## bare Ge(100) slab with p(2×2) dimer buckling, Cl atom (bonded to Ta; Cl-Ta 2.26 Å) of intact adsorbed TaCl5, coverage = 0.78/nm2
HSE06 ΔSCF on r²SCAN+rVV10 geometries results
remark: not checked against measurements; less sure, as electrons probably drifted into a level that the hole pulls down
core-level Cl 2p3/2 binding-energy shift (relative to Cl bonded to Ta in gaseous TaCl5, a mean over 5 such atoms): -1.62 eV

## bare rutile TiO2(110), Cl atom (in Cl3Ti; bonded to Ti, and to Ti of the surface; one of 2 alike) of the adsorbed product of the step TiCl4 → TiCl3* + Cl*, coverage 0.87 per nm²
PBEsol ΔSCF on r²SCAN+rVV10 geometries results
remark: not checked against measurements; the product may have lower forms
core-level Cl 2p3/2 binding-energy shift (relative to Cl bonded to Ti in gaseous TiCl4): -1.99 eV

## clean Ta(110), Cl atom (bonded to 3 Ta of the surface; one of 3 alike) of reacted WCl5 (split into ClW (on Ta) and 4 × Cl (on Ta)), coverage = 0.81/nm2
RPBE ΔSCF on r²SCAN+rVV10 geometries results
remark: not checked against measurements; other products may be lower
core-level Cl 2p3/2 binding-energy shift (relative to Cl bonded to H in gaseous HCl, after adding the adsorbate-free surface's work function): -3.11 eV

## aminated monoclinic HfO2(001), with 3.8 bridging NH2 and 3.8 bridging OH per nm², Cl atom (bonded to Hf; one of 2 alike) of intact adsorbed HfCl4, coverage 0.95 per nm²
PBEsol ΔSCF on r²SCAN+rVV10 geometries results
remark: not checked against measurements; the surface is metastable, as it has a lower form
core-level Cl 2p3/2 binding-energy shift (relative to Cl bonded to Hf in gaseous HfCl4): -2.98 eV

## adsorbate-free CoSi2(111) cut to expose an intact Si-Co-Si sandwich layer, Cl atom (bonded to Mo, and to Si and Co of the surface) of intact adsorbed MoOCl4, coverage = 0.91/nm2
RPBE ΔSCF on r²SCAN+rVV10 geometries results
remark: not checked against measurements; partly dissociated, with a bond stretched by over 18%; at best metastable, as a reacted form is lower
core-level Cl 2p3/2 binding-energy shift (relative to Cl bonded to Mo in gaseous MoOCl4, after adding the adsorbate-free surface's work function): -2.04 eV

## bare (111) surface of cubic bixbyite In2O3, Cl atom (bonded to Mo) of intact adsorbed MoO2Cl2, coverage = 0.56/nm2
r²SCAN ΔSCF on r²SCAN+rVV10 geometries results
remark: not checked against measurements; at best metastable, as a reacted form is lower; less sure, as electrons probably drifted into a level that the hole pulls down
core-level Cl 2p3/2 binding-energy shift (relative to Cl bonded to Mo in gaseous MoO2Cl2): -2.31 eV
final-state (screening) part of the Cl 2p3/2 shift (relative to Cl bonded to Mo in gaseous MoO2Cl2): -1.36 eV

## hydroxylated hexagonal La2O3(0001) surface at a coverage of 10.0 OH nm⁻², Cl atom (in Cl2HSi; bonded to Si; accepting an H bond from O; one of 2 alike) of reacted SiHCl3 (split into Cl2HSi (on O) and Cl (on La)), coverage = 0.83/nm2
HSE06 ΔSCF on r²SCAN+rVV10 geometries results
remark: not checked against measurements; one of several forms of this termination; the surface is metastable, as it has a lower form; other products may be lower; a little less sure, as it converged slowly
core-level Cl 2p3/2 binding-energy shift (relative to Cl bonded to Si in gaseous SiHCl3): -2.58 eV

## NH2/H-terminated Si(100)-(2×1) (one of each per dimer, all NH2 on the same side of the dimer row), Cl atom (bonded to 3 F, and to N of the surface) of intact adsorbed ClF3, coverage = 0.85/nm2
PBEsol ΔSCF on r²SCAN+rVV10 geometries results
remark: not checked against measurements; at best metastable, as a reacted form is lower; less sure, as electrons probably drifted into a level that the hole pulls down
core-level Cl 2p3/2 binding-energy shift (relative to Cl bonded to 3 F in gaseous ClF3): -5.88 eV

## clean Co(0001), Cl atom (in Cl2Mo; bonded to Mo, and to Co of the surface; one of 2 alike) of the adsorbed product of the step MoCl3* → MoCl2* + Cl* (earlier: MoCl5 dissociates at its bond to Cl, then the fragment gives Cl to the face), coverage = 1.19/nm2
PBEsol ΔSCF on r²SCAN+rVV10 geometries results
remark: not checked against measurements; the product may have lower forms
core-level Cl 2p3/2 binding-energy shift (relative to Cl bonded to H in gaseous HCl, after adding the adsorbate-free surface's work function): -3.61 eV

## AlN(10-10) (clean surface), Cl atom (bonded to Si, and to Al of the surface; one of 2 alike) of intact adsorbed Si2Cl6, coverage = 1.08/nm2
r²SCAN ΔSCF on r²SCAN+rVV10 geometries results
remark: not checked against measurements; at best metastable, as a reacted form is lower
core-level Cl 2p3/2 binding-energy shift (relative to Cl bonded to Si in gaseous Si2Cl6): -0.19 eV
initial-state part of the Cl 2p3/2 shift (relative to Cl bonded to Si in gaseous Si2Cl6): 1.21 eV
final-state (screening) part of the Cl 2p3/2 shift (relative to Cl bonded to Si in gaseous Si2Cl6): -1.40 eV